Simulation summary

* SrRuRhB2 [I-4m2]: r2SCAN unscreened plasma frequency 3.86 eV, vF,rms 5.29 ×10⁵ m/s, resistivity–mean free path product (ρλ) 17.8 ×10⁻¹⁶ Ω m², minimum unscreened plasma frequency 2.08 eV, maximum plasma energy ħω_p 4.49 eV, resistivity × MFP along the best axis 13.1 ×10⁻¹⁶ Ω m²
* rubidium yttrium scandium selenide (Rb3Y2ScSe6) [C2/m, no. 12]: r2SCAN+rVV10 density-of-states mass of conduction electrons 1.5 mₑ, Nc at 300 K 4.6e+19 per cm³, energy difference between the first and second conduction bands 0.25 eV, mh* 0.71 mₑ, hole DOS effective mass 1.4 mₑ, effective DOS Nv (T = 300 K) 4.1e+19 per cm³
* Pt-Zn-Al compound PtZn2Al [Pmmn, no. 59]: r2SCAN spectral reflectance R(λ) at 450 nm 54 %, spectral reflectance R(λ) at 550 nm 54 %, spectral reflectance R(λ) at 633 nm 56 %, spectral reflectance R(λ) at 650 nm 56 %
* Ta-W-Mn compound Ta2WMn [Pmma, no. 51]: r2SCAN W-site Vzz -3.87 ×10²¹ V/m², EFG asymmetry (W) 0.57, Mn-site Vzz 1.33 ×10²¹ V/m², EFG asymmetry (Mn) 0.55, magnitude of e²qQ/h at the Mn site 10.6 MHz, highest Mn NQR frequency 3.04 MHz